Computed values

At the MACE-MPA-0 (machine-learned potential) level, GaSc₂AlN₄ (gallium scandium aluminum nitride) (Cm, No. 8) shows a polycrystalline shear modulus in the Voigt-Reuss-Hill approximation of 110.2 GPa, a Hill-averaged Young's modulus of 280.9 GPa, a highest zone-center phonon frequency of the computed cell of 630.9 cm-1, a GaAl₃N₄–GaSc₃N₄ mixing energy (C2/m endmembers as reference) of 49.25 meV per atom, a ν (Hill average) of 0.274 and an aggregate compressional wave velocity V_P of 8.549 km s⁻¹.
According to PET-MAD-S 1.6 (machine-learned potential), ScRh3B2 (P6/mmm) has a polycrystalline shear modulus in the Voigt-Reuss-Hill approximation of 97.88 GPa, a Hill-averaged Young's modulus of 255.6 GPa, a c11 of 341.8 GPa, a c12 of 166.6 GPa, a c13 of 155.4 GPa and a c33 of 332.4 GPa.
At the PET-OMAD-S (machine-learned potential) level, Co₂AlSi₃ (cobalt aluminum silicide) (Pn3̄m, No. 224) shows a polycrystalline shear modulus in the Voigt-Reuss-Hill approximation of 80.82 GPa, a Hill-averaged Young's modulus of 207.1 GPa, a highest zone-center phonon frequency of the computed cell of 396.9 cm-1, a CoSi₂–CoAl₂ mixing energy (Fm3̄m endmembers as reference) of -29.34 meV per atom, a ν (Hill average) of 0.281 and an aggregate compressional wave velocity V_P of 7.349 km s⁻¹.
At the PBEsol level, Sr₄ZnCuO₆ (strontium zinc copper oxide) (C2/m, No. 12) shows a polycrystalline shear modulus in the Voigt-Reuss-Hill approximation of 54.62 GPa, a Hill-averaged Young's modulus of 139.4 GPa, a maximum local spin moment of 0.496 μB, a ν (Hill average) of 0.276, an aggregate compressional wave velocity V_P of 5.654 km s⁻¹ and an isotropic aggregate V_S of 3.146 km s⁻¹.
At the PET-OMat-S+D3(BJ) (machine-learned potential) level, KBaSb (potassium barium antimonide) (F4̄3m, No. 216) shows a polycrystalline shear modulus in the Voigt-Reuss-Hill approximation of 6.73 GPa, a Hill-averaged Young's modulus of 17.95 GPa, a c11 of 29.57 GPa, a c12 of 12.20 GPa, a c44 of 5.67 GPa and a ν (Hill average) of 0.334.
At the PBEsol level, Cd₂AsI (I4̄2d, No. 122) shows a polycrystalline shear modulus in the Voigt-Reuss-Hill approximation of 10.31 GPa, a Hill-averaged Young's modulus of 28.04 GPa, a c11 of 39.76 GPa, a c12 of 29.21 GPa, a c13 of 29.33 GPa and a c33 of 47.34 GPa.
According to PET-OMat-S (machine-learned potential), Cd₅S₂SeTe₂ (R3m, No. 160) has a polycrystalline shear modulus in the Voigt-Reuss-Hill approximation of 14.96 GPa, a Hill-averaged Young's modulus of 40.13 GPa, a c11 of 62.03 GPa, a c12 of 33.19 GPa, a c13 of 29.01 GPa and a c33 of 71.89 GPa.
According to PET-OMat-S+D3(BJ) (machine-learned potential), Mg₂SnSiN₄ (I4̄2m, No. 121) has a polycrystalline shear modulus in the Voigt-Reuss-Hill approximation of 79.72 GPa, a Hill-averaged Young's modulus of 204.0 GPa, a c11 of 208.0 GPa, a c12 of 144.0 GPa, a c13 of 111.1 GPa and a c33 of 237.7 GPa.
According to PBEsol, CsNa₂ScP₂O₈ (P3̄m1, No. 164) has a polycrystalline shear modulus in the Voigt-Reuss-Hill approximation of 42.09 GPa, a Hill-averaged Young's modulus of 105.2 GPa, a c11 of 155.2 GPa, a c12 of 58.18 GPa and a c13 of 43.99 GPa.
According to r²SCAN, MgGeN₂ (P3m1, No. 156) has a polycrystalline shear modulus in the Voigt-Reuss-Hill approximation of 79.38 GPa, a Hill-averaged Young's modulus of 201.5 GPa, a c11 of 271.2 GPa, a c12 of 100.2 GPa and a c13 of 68.62 GPa.
At the PET-MAD-S 1.6 (machine-learned potential) level, Sr₄Se₂BrCl₃ (Cm, No. 8) shows a polycrystalline shear modulus in the Voigt-Reuss-Hill approximation of 11.34 GPa, a Hill-averaged Young's modulus of 28.27 GPa, a ν (Hill average) of 0.246, an aggregate compressional wave velocity V_P of 3.050 km s⁻¹, an isotropic aggregate V_S of 1.770 km s⁻¹ and an elastic Debye temperature θ_D of 184.4 K.
According to HSE06+D3(BJ), TiVBr6 (P-31m) has a polycrystalline shear modulus in the Voigt-Reuss-Hill approximation of 10.48 GPa, a Hill-averaged Young's modulus of 26.17 GPa, a c11 of 29.76 GPa, a c12 of 7.05 GPa, a c13 of 4.68 GPa and a c33 of 75.00 GPa.
At the PET-OMat-S (machine-learned potential) level, NaAlSe2 (R-3m) shows a polycrystalline shear modulus in the Voigt-Reuss-Hill approximation of 28.88 GPa, a Hill-averaged Young's modulus of 71.62 GPa, a c11 of 101.4 GPa, a c12 of 31.92 GPa, a c13 of 19.78 GPa and a c33 of 74.45 GPa.
At the PBEsol level, Mg₂PbO₄ (magnesium lead oxide) (Fd3̄m, No. 227) shows a polycrystalline shear modulus in the Voigt-Reuss-Hill approximation of 50.40 GPa, a Hill-averaged Young's modulus of 134.4 GPa, a c11 of 166.3 GPa, a c12 of 118.8 GPa and a c44 of 82.99 GPa.
According to LDA, Ga₂AlBSb₄ (P4̄2m, No. 111) has a polycrystalline shear modulus in the Voigt-Reuss-Hill approximation of 38.13 GPa, a Hill-averaged Young's modulus of 95.73 GPa, a c11 of 104.3 GPa, a c12 of 46.93 GPa, a c13 of 46.82 GPa and a c33 of 97.68 GPa.
According to MACE-MPA-0 (machine-learned potential), Mg₂HgZnS₄ (magnesium mercury zinc sulfide) (I4̄2m, No. 121) has a polycrystalline shear modulus in the Voigt-Reuss-Hill approximation of 21.00 GPa, a Hill-averaged Young's modulus of 56.20 GPa, a c11 of 73.99 GPa, a c12 of 51.27 GPa, a c13 of 49.50 GPa and a c33 of 72.06 GPa.
At the r²SCAN level, Ca3Sr3As4P2 (P-62m) shows a polycrystalline shear modulus in the Voigt-Reuss-Hill approximation of 29.32 GPa, a Hill-averaged Young's modulus of 73.14 GPa, a c11 of 89.15 GPa, a c12 of 35.14 GPa, a c13 of 23.36 GPa and a c33 of 92.05 GPa.
At the MACE-MPA-0+D3(BJ) (machine-learned potential) level, AgAlSnTe₂S₂ (C2, No. 5) shows a polycrystalline shear modulus in the Voigt-Reuss-Hill approximation of 12.56 GPa, a Hill-averaged Young's modulus of 33.53 GPa, a highest zone-center phonon frequency of the computed cell of 413.2 cm-1, an AgAlSnTe₄–AgAlSnS₄ mixing energy (I4̄ endmembers as reference) of 23.78 meV per atom, a ν (Hill average) of 0.335 and an aggregate compressional wave velocity V_P of 3.204 km s⁻¹.
According to PET-OMAD-S (machine-learned potential), the Ca-Pd compound CaPd₅ (P6/mmm, No. 191) has a polycrystalline shear modulus in the Voigt-Reuss-Hill approximation of 59.90 GPa, a Hill-averaged Young's modulus of 156.5 GPa, a c11 of 201.3 GPa, a c12 of 88.50 GPa, a c13 of 96.27 GPa and a c33 of 260.0 GPa.
At the rev-vdW-DF2 level, SnZnTe₂ (tin zinc telluride) (R3m, No. 160) shows a polycrystalline shear modulus in the Voigt-Reuss-Hill approximation of 12.16 GPa, a Hill-averaged Young's modulus of 30.91 GPa, a c11 of 57.98 GPa, a c12 of 19.12 GPa, a c13 of 9.14 GPa and a c33 of 28.12 GPa.
According to rVV10, I₄BrCl (P1, No. 1) has a polycrystalline shear modulus in the Voigt-Reuss-Hill approximation of 4.72 GPa, a Hill-averaged Young's modulus of 12.48 GPa, a highest zone-center phonon frequency of the computed cell of 275.6 cm-1, an I₂Br–I₂Cl mixing energy (P1 endmembers as reference) of 1.421 meV per atom and a ν (Hill average) of 0.323.
At the PET-OMat-S (machine-learned potential) level, Sc3Pd2Cu (P4/mmm) shows a polycrystalline shear modulus in the Voigt-Reuss-Hill approximation of 33.11 GPa, a Hill-averaged Young's modulus of 89.46 GPa, a c11 of 128.8 GPa, a c12 of 88.22 GPa, a c13 of 84.78 GPa and a c33 of 127.5 GPa.
At the PET-MAD-S 1.6 (machine-learned potential) level, RbGaF₄ (rubidium gallium fluoride) (P4/mmm, No. 123) shows a polycrystalline shear modulus in the Voigt-Reuss-Hill approximation of 23.52 GPa, a Hill-averaged Young's modulus of 62.35 GPa, a c11 of 159.7 GPa, a c12 of 21.70 GPa, a c13 of 23.75 GPa and a c33 of 92.91 GPa.
At the PET-OMat-S (machine-learned potential) level, In₂AlAs₂Sb (Cm, No. 8) shows a polycrystalline shear modulus in the Voigt-Reuss-Hill approximation of 25.82 GPa, a Hill-averaged Young's modulus of 65.79 GPa, a ν (Hill average) of 0.274, a Vickers hardness (empirical model) of 3.899 GPa, an aggregate compressional wave velocity V_P of 4.091 km s⁻¹ and an isotropic aggregate V_S of 2.283 km s⁻¹.